| compound | symmetry | system | theory | remark | formation energy E_f [eV] |
|---|---|---|---|---|---|
| Hf2ZrTi2S10 | #164 | neutral Vac_Ti, 45-atom supercell, referenced to the pure elements | r2SCAN+D3(BJ) | - | 5.95 |
| SnSi15 | #156 | neutral Si_i, Si-rich environment, 64 atoms per supercell | HSE06 | doubtful: it includes the strain energy of another functional's geometry | 2.91 |